DFT results

crystal	case	theory	remark	result
amorphous indium gallium zinc oxide with an atomic ratio of In:Ga:Zn = 1:4:1	O atom (bonded to 3 Ga and 1 Zn; 3.63 Å from the defect) at an O vacancy (charge +2; the missing O was bonded to 1 In and 3 Ga; nearest metals Ga at 2.1 Å, Ga at 2.2 Å, Ga at 2.3 Å, In at 2.5 Å and Ga at 3.1 Å)	DFT (r2SCAN)	such values missed their lab check; a learned potential made the glass; includes a lasting rearrangement of the glass	¹⁷O QCC (C_Q) 3.67 MHz; electric field gradient asymmetry parameter 0.74
amorphous indium gallium zinc oxide with an atomic ratio of In:Ga:Zn = 10:1:1	O atom (bonded to 3 In and 1 Zn; 3.08 Å from the defect) at an O vacancy (charge +2; the missing O was bonded to 3 In and 1 Zn; nearest metals In at 2.0 Å, Zn at 2.2 Å, In at 2.2 Å, In at 2.9 Å and Zn at 3.1 Å)	HSE06 on r²SCAN geometries	such values missed their lab check; a learned potential made the glass; includes a lasting rearrangement of the glass	¹⁷O QCC (C_Q) 1.20 MHz
amorphous indium gallium zinc oxide with an atomic ratio of In:Ga:Zn = 5:1:3	O atom (bonded to 4 In and 1 Zn; 3.44 Å from the defect) at two interstitial H from a split H2 (charge 0; as one H on metal and a hydroxyl; the metals nearest to either H are Zn at 1.7 Å, Zn at 2.0 Å, In at 2.5 Å, In at 2.6 Å and In at 2.6 Å)	LAK on r²SCAN geometries	such values missed their lab check; a learned potential made the glass	¹⁷O QCC (C_Q) 3.12 MHz
amorphous indium gallium zinc oxide with an atomic ratio of In:Ga:Zn = 4:1:1	O atom (bonded to 1 In, 1 Ga and 2 Zn; 3.08 Å from the defect) at an O vacancy with one H 3.7 Å away (charge -1; as H on metal; the missing O was bonded to 4 In; the metals nearest to the vacant site are Ga at 1.7 Å, In at 1.7 Å, In at 1.8 Å, In at 3.2 Å and Zn at 3.6 Å)	DFT (r2SCAN)	such values missed their lab check; a learned potential made the glass; it may ionize in a larger cell; metals trap two of the electrons, and in HSE06 such forms are almost never as stable as charge +1	¹⁷O QCC (C_Q) 2.89 MHz; electric field gradient asymmetry parameter 0.62